Computed values

zinc-blende indium(III) arsenide, Er-for-In substitution, neutral charge state | GGA-PBEsol | d(Er–As) for the 4 closest As atoms 2.72 Å